{"compound": "4H-silicon carbide", "system": "B-Mg pair (B_Si–Mg_Si), 4H polytype, -2 charge state, C1 symmetry", "method": "PBEsol at r2SCAN's lattice", "bond length B-C (the shortest at the defect) [Å]": 1.656}